DFT results

We ran HSE06 hybrid DFT on the (100) face of ThRh₂B₂C (space group I4/mmm) (3.8 Å slab) (remark: doubtful: it includes the strain energy of another functional's geometry) and found that its surface energy per unit area is 2.19 J/m^2. We ran WC on the (110) face of Pt₄Pd₄Zn (space group I4/mmm) (11.6 Å slab) (remark: doubtful: it includes the strain energy of another functional's geometry) and found that its surface energy per unit area is 1.92 J/m^2. We ran r²SCAN+SOC on the point defect Mg_{Zn} in Ba₂ZnSi₃ (space group Fmmm) (1 of 4 replaced) (remark: doubtful: it includes the strain energy of another functional's geometry) and found that its ΔE_sub is 0.59 eV. When Ta₂Nb₂CrN₅ (space group I4mm) is calculated with HSE06 hybrid DFT (remark: not the ground state), the calculated band gap is 0.00 eV. We ran mBEEF on the neutral point defect Hᵢ in Si₉C (space group I4̄) (Si-rich environment, 30 atoms per supercell) (remark: doubtful: it includes the strain energy of another functional's geometry) and found that its E_form is 1.83 eV. We ran r2SCAN meta-GGA on the (001) face of NiGe₄ (space group P4/nbm) (10.4 Å slab) (remark: doubtful) and found that its calculated band gap is 0.00 eV. We ran r2SCAN meta-GGA on the (100) surface of CoNi3Cu2 (space group Pmn21) (3.7 Å film) and found that its DOS within ~0.2 eV of EF is 0.773 states/eV per atom and its maximum spin magnetic moment on a single atom is 2.148 Bohr magnetons. When Ba₂SrAl₂As₄ (space group C2/m) is calculated with HSE06 hybrid DFT, the atomic volume is 28.3 A^3/atom. We ran HSE06 hybrid DFT on the neutral point defect Va_{Ag} (site 3 of 4) in Ag₂In (space group P6̄m2) (Ag-rich environment, 48 atoms per supercell) (remark: doubtful: it includes the strain energy of another functional's geometry) and found that its E_form is 0.93 eV. We ran HSE06 hybrid DFT on the neutral point defect Sb_{Pd} (site 1 of 4) in Nb₂Pd₉Sb (space group P4/mmm) (cell size N_atoms = 24) and found that its DOS within ~0.4 eV of EF is 0.453 states/eV per atom. When InAl₅Te₃Se₃ (space group Cm) is calculated with rev-vdW-DF2, the calculated band gap is 1.47 eV. We ran DFT (PBEsol) on the (010) face of CuClI (space group P1̄) (11.7 Å slab) and found that its work function is 6.26 eV. We ran r2SCAN meta-GGA on Mn₂Fe₂Co (space group R3̄m) and found that its c33 is 616.5 GPa, its c44 is 126.4 GPa, its Poisson's ratio νH in the Hill approximation is 0.278, its longitudinal sound velocity vl (polycrystalline) is 7.508 km/s, its polycrystalline transverse sound velocity is 4.166 km/s and its ΘD (elastic) is 638.4 K. We ran DFT (PBEsol) on MgPt₂Ni (space group I4/mmm) and found that its ΔEf is -0.41 eV atom⁻¹. We ran HSEsol on BaSnS₃ (space group Pnma) and found that its calculated smallest valence-to-conduction band gap at the same k-point is 1.938 eV. When Zr substituting for Zn (site 1 of 8) in ZnS (space group P3m1) (1 in 24) is calculated with r²SCAN+D3(BJ)-ATM, the cell spin magnetic moment is 2 Bohr magnetons and the maximum spin magnetic moment on a single atom is 1.010 Bohr magnetons.